Calculated properties

Li9NSe3 (space group Pm-3m) by LDA (remark: doubtful: it includes the strain energy of another functional's geometry) → formation energy -1.1 eV/atom
Sc3ZnGa2 (space group P4/mmm) by rVV10 (remark: doubtful: it includes the strain energy of another functional's geometry) → formation energy -0.5 eV/atom
ordered Ca0.25Sr0.75S (space group P4/mmm) by LDA → formation energy -2.3 eV/atom
LaYCu2Al6 (space group Amm2) by r²SCAN → formation energy -0.5 eV/atom
Ni5CuAl4 (space group P4/mmm) by r²SCAN → formation energy -0.5 eV/atom
In2Ga3AlAs6 (space group P-4m2) by WC → formation energy -0.3 eV/atom
TiMo5Sb2 (space group P-4m2) by r²SCAN → formation energy -0.1 eV/atom
YPdAg4 (space group F-43m) by BLYP → formation energy -0.3 eV/atom
CuCNS (space group P6_3mc) by LDA → formation energy 0.1 eV/atom
CrVO4-type InPO4 (space group Cmcm) by r²SCAN → formation energy -2.3 eV/atom
ordered HgS0.5Se0.5 (space group Pmn2_1) by PET-OMat-S (machine-learned potential) → formation energy -0.2 eV/atom
InB3Sb2As2 (space group Cm) by r2SCAN+SOC (remark: doubtful: it includes the strain energy of another functional's geometry) → formation energy 0.3 eV/atom
Ti2Al (space group P63/mmc) by PET-MAD-S 1.6 (machine-learned potential) → formation energy -0.4 eV/atom
Sc3CuGa2AlGe2 (space group Amm2) by LDA (remark: doubtful: it includes the strain energy of another functional's geometry) → formation energy -0.7 eV/atom
ScTi2RuN (space group I4/mcm) by SevenNet-0 (machine-learned potential) → formation energy -1.0 eV/atom
Ba2SrPbSe4 (space group P2/m) by PET-MAD-S 1.6 (machine-learned potential) → formation energy -2.0 eV/atom
Ti2SnPtS8 (space group P3m1) by optB88-vdW (remark: doubtful: it includes the strain energy of another functional's geometry) → formation energy -1.0 eV/atom
LiYPtSi (space group F-43m) by PBEsol → formation energy -0.9 eV/atom
AgAlSeTe (space group Cc) by mBEEF → formation energy -0.6 eV/atom
Li2Ca2AsP (space group P-4m2) by PBEsol → formation energy -1.0 eV/atom
Al6P2As3Sb (space group Pmm2) by PBEsol+D3(BJ) (remark: doubtful: it includes the strain energy of another functional's geometry) → formation energy -0.3 eV/atom
BaLaCu2Ge2 (space group P4mm) by HSE06 → formation energy -0.5 eV/atom
BaGeF (space group R-3m) by LDA (remark: doubtful: it includes the strain energy of another functional's geometry) → formation energy -2.3 eV/atom
Ti6PdSn2 (space group P-62m) by r²SCAN → formation energy -0.4 eV/atom
Hf2VAu (space group P4/mmm) by SevenNet-0 (machine-learned potential) → formation energy -0.3 eV/atom
TiIrAs (space group P-62m) by r²SCAN → formation energy -0.7 eV/atom
Ti2HfCN2 (space group I4/mmm) by optB88-vdW → formation energy -1.7 eV/atom
InZrCu4 (space group F-43m) by MS-PBEl → formation energy -0.2 eV/atom
Fe3RuSi4 (space group Im-3m) by r2SCAN+rVV10 (remark: doubtful: it includes the strain energy of another functional's geometry) → formation energy -0.3 eV/atom
Ta5VN6 (space group P-6) by LDA (remark: doubtful: it includes the strain energy of another functional's geometry) → formation energy -1.6 eV/atom
KAgSe (space group Cmcm) by PET-OMat-S (machine-learned potential) → formation energy -0.7 eV/atom
BaPdSi2 (space group R-3m) by PBEsol → formation energy -0.6 eV/atom